DFT results

r²SCAN gives CaZr$_2$S$_4$ [Cmcm] an imaginary part of the interband dielectric function at 3 eV of 3.4 and an imaginary part of the interband dielectric function at 5 eV of 7.4.
r²SCAN predicts that Ba$_4$Bi$_3$InO$_{12}$ [Im$\bar{3}$m] has an imaginary part of the interband dielectric function at 0.5 eV of 32, an imaginary part of the interband dielectric function at 0.75 eV of 10, an imaginary part of the interband dielectric function at 1 eV of 2.8, an imaginary part of the interband dielectric function at 1.25 eV of 1.3, an imaginary part of the interband dielectric function at 1.5 eV of 0.93 and an imaginary part of the interband dielectric function at 2 eV of 0.24.
r²SCAN gives La$_2$MgNi$_3$As$_4$ [P$\bar{4}$m2] an imaginary part of the interband dielectric function at 0.5 eV of 46, an imaginary part of the interband dielectric function at 0.75 eV of 25, an imaginary part of the interband dielectric function at 1 eV of 19, an imaginary part of the interband dielectric function at 1.25 eV of 15, an imaginary part of the interband dielectric function at 1.5 eV of 17 and an imaginary part of the interband dielectric function at 2 eV of 16.
r²SCAN predicts that Pd$_2$Te [Pnma] has an imaginary part of the interband dielectric function at 3 eV of 9.5 and an imaginary part of the interband dielectric function at 5 eV of 5.4.
r²SCAN gives PdCuZn$_6$ [C2/m] an imaginary part of the interband dielectric function at 0.5 eV of 46, an imaginary part of the interband dielectric function at 0.75 eV of 33, an imaginary part of the interband dielectric function at 1 eV of 32, an imaginary part of the interband dielectric function at 1.25 eV of 32, an imaginary part of the interband dielectric function at 1.5 eV of 26 and an imaginary part of the interband dielectric function at 2 eV of 18.
r²SCAN gives YbZnSn [P6$_3$mc] an imaginary part of the interband dielectric function at 3 eV of 16 and an imaginary part of the interband dielectric function at 5 eV of 6.2.
r²SCAN predicts that CaScZn$_{10}$ [Pmmm] has an imaginary part of the interband dielectric function at 0.5 eV of 73, an imaginary part of the interband dielectric function at 0.75 eV of 36, an imaginary part of the interband dielectric function at 1 eV of 17, an imaginary part of the interband dielectric function at 1.25 eV of 15, an imaginary part of the interband dielectric function at 1.5 eV of 18 and an imaginary part of the interband dielectric function at 2 eV of 23.
r²SCAN gives Ho$_5$Si$_3$C [P6$_3$/mcm] an imaginary part of the interband dielectric function at 3 eV of 12 and an imaginary part of the interband dielectric function at 5 eV of 8.9.
r²SCAN predicts that Pd$_2$NiGa [Fm$\bar{3}$m] has an imaginary part of the interband dielectric function at 0.5 eV of 100, an imaginary part of the interband dielectric function at 0.75 eV of 50, an imaginary part of the interband dielectric function at 1 eV of 31, an imaginary part of the interband dielectric function at 1.25 eV of 21, an imaginary part of the interband dielectric function at 1.5 eV of 15 and an imaginary part of the interband dielectric function at 2 eV of 13.
r²SCAN predicts that Fe$_5$Al$_3$ [Cmmm] has an imaginary part of the interband dielectric function at 0.5 eV of 49, an imaginary part of the interband dielectric function at 0.75 eV of 28, an imaginary part of the interband dielectric function at 1 eV of 23, an imaginary part of the interband dielectric function at 1.25 eV of 15, an imaginary part of the interband dielectric function at 1.5 eV of 13 and an imaginary part of the interband dielectric function at 2 eV of 15.
r²SCAN predicts that BaPt$_3$P$_3$ [Pm$\bar{3}$n] has an imaginary part of the interband dielectric function at 0.5 eV of 49, an imaginary part of the interband dielectric function at 0.75 eV of 27, an imaginary part of the interband dielectric function at 1 eV of 18, an imaginary part of the interband dielectric function at 1.25 eV of 16, an imaginary part of the interband dielectric function at 1.5 eV of 18 and an imaginary part of the interband dielectric function at 2 eV of 26.
r²SCAN predicts that YRh$_2$Ga [P4/mmm] has an imaginary part of the interband dielectric function at 3 eV of 11 and an imaginary part of the interband dielectric function at 5 eV of 13.
r²SCAN gives Sc4Rh5In [P4/mmm] an imaginary part of the interband dielectric function at 0.5 eV of 132, an imaginary part of the interband dielectric function at 0.75 eV of 70, an imaginary part of the interband dielectric function at 1 eV of 39, an imaginary part of the interband dielectric function at 1.25 eV of 25, an imaginary part of the interband dielectric function at 1.5 eV of 20 and an imaginary part of the interband dielectric function at 2 eV of 12.
r²SCAN gives ScCu$_4$Zn [F$\bar{4}$3m] an imaginary part of the interband dielectric function at 3 eV of 11 and an imaginary part of the interband dielectric function at 5 eV of 6.5.
r²SCAN predicts that La$_4$RhZn [F$\bar{4}$3m] has an imaginary part of the interband dielectric function at 0.5 eV of 118, an imaginary part of the interband dielectric function at 0.75 eV of 70, an imaginary part of the interband dielectric function at 1 eV of 56, an imaginary part of the interband dielectric function at 1.25 eV of 46, an imaginary part of the interband dielectric function at 1.5 eV of 35 and an imaginary part of the interband dielectric function at 2 eV of 20.
r2SCAN+rVV10 gives RhAu2Bi8 [C2/m] an imaginary part of the interband dielectric function at 0.5 eV of 94, an imaginary part of the interband dielectric function at 0.75 eV of 68, an imaginary part of the interband dielectric function at 1 eV of 54, an imaginary part of the interband dielectric function at 1.25 eV of 45, an imaginary part of the interband dielectric function at 1.5 eV of 37 and an imaginary part of the interband dielectric function at 2 eV of 27.
r²SCAN predicts that Ag$_2$Zn$_3$ [Immm] has an imaginary part of the interband dielectric function at 3 eV of 6.8 and an imaginary part of the interband dielectric function at 5 eV of 2.8.
r²SCAN predicts that Fe$_4$Al$_2$C [I4$_1$/amd] has an imaginary part of the interband dielectric function at 3 eV of 14 and an imaginary part of the interband dielectric function at 5 eV of 10.
r²SCAN predicts that BaZn$_2$In$_9$ [P6/mmm] has an imaginary part of the interband dielectric function at 0.5 eV of 122, an imaginary part of the interband dielectric function at 0.75 eV of 83, an imaginary part of the interband dielectric function at 1 eV of 74, an imaginary part of the interband dielectric function at 1.25 eV of 53, an imaginary part of the interband dielectric function at 1.5 eV of 46 and an imaginary part of the interband dielectric function at 2 eV of 25.
r²SCAN gives Ca$_4$PdCu [C2/c] an imaginary part of the interband dielectric function at 0.5 eV of 90, an imaginary part of the interband dielectric function at 0.75 eV of 51, an imaginary part of the interband dielectric function at 1 eV of 29, an imaginary part of the interband dielectric function at 1.25 eV of 20, an imaginary part of the interband dielectric function at 1.5 eV of 14 and an imaginary part of the interband dielectric function at 2 eV of 6.3.
r²SCAN predicts that NbMoCo$_6$ [P$\bar{6}$m2] has an imaginary part of the interband dielectric function at 3 eV of 31 and an imaginary part of the interband dielectric function at 5 eV of 9.6.
r2SCAN+rVV10 predicts that CsCd$_4$As$_3$ [R$\bar{3}$m] has an imaginary part of the interband dielectric function at 3 eV of 17 and an imaginary part of the interband dielectric function at 5 eV of 7.7.
r²SCAN gives Sc$_6$As$_2$P$_3$Se [C2/m] an imaginary part of the interband dielectric function at 3 eV of 11 and an imaginary part of the interband dielectric function at 5 eV of 8.9.
r²SCAN predicts that Ba$_2$InTiO$_6$ [Fm$\bar{3}$m] has an imaginary part of the interband dielectric function at 0.5 eV of 5.2, an imaginary part of the interband dielectric function at 0.75 eV of 1.8, an imaginary part of the interband dielectric function at 1 eV of 1.3, an imaginary part of the interband dielectric function at 1.25 eV of 0.51, an imaginary part of the interband dielectric function at 1.5 eV of 0.59 and an imaginary part of the interband dielectric function at 2 eV of 0.27.
r²SCAN gives Mg$_2$Pd$_5$In [Pbam] an imaginary part of the interband dielectric function at 3 eV of 8.7 and an imaginary part of the interband dielectric function at 5 eV of 5.6.
r2SCAN+rVV10 predicts that PdGe$_3$Te$_4$ [Imm2] has an imaginary part of the interband dielectric function at 0.5 eV of 92, an imaginary part of the interband dielectric function at 0.75 eV of 79, an imaginary part of the interband dielectric function at 1 eV of 65, an imaginary part of the interband dielectric function at 1.25 eV of 65, an imaginary part of the interband dielectric function at 1.5 eV of 61 and an imaginary part of the interband dielectric function at 2 eV of 30.
r²SCAN predicts that La4Rh7As6 [Im-3m] has an imaginary part of the interband dielectric function at 3 eV of 13 and an imaginary part of the interband dielectric function at 5 eV of 11.
r²SCAN gives SrMgGa3 [I-4m2] an imaginary part of the interband dielectric function at 0.5 eV of 18, an imaginary part of the interband dielectric function at 0.75 eV of 21, an imaginary part of the interband dielectric function at 1 eV of 24, an imaginary part of the interband dielectric function at 1.25 eV of 24, an imaginary part of the interband dielectric function at 1.5 eV of 24 and an imaginary part of the interband dielectric function at 2 eV of 27.
r²SCAN predicts that YRh$_2$Si [P6$_3$/mmc] has an imaginary part of the interband dielectric function at 3 eV of 11 and an imaginary part of the interband dielectric function at 5 eV of 7.4.
r2SCAN+rVV10 gives Y$_8$Sn$_3$Te$_4$Se [R$\bar{3}$m] an imaginary part of the interband dielectric function at 3 eV of 7.9 and an imaginary part of the interband dielectric function at 5 eV of 8.2.
r²SCAN predicts that La$_2$Ru$_2$In$_3$ [P$\bar{1}$] has an imaginary part of the interband dielectric function at 0.5 eV of 30, an imaginary part of the interband dielectric function at 0.75 eV of 29, an imaginary part of the interband dielectric function at 1 eV of 27, an imaginary part of the interband dielectric function at 1.25 eV of 23, an imaginary part of the interband dielectric function at 1.5 eV of 24 and an imaginary part of the interband dielectric function at 2 eV of 24.
r²SCAN gives Ti$_6$BAs$_2$ [P$\bar{6}$2m] an imaginary part of the interband dielectric function at 3 eV of 16 and an imaginary part of the interband dielectric function at 5 eV of 10.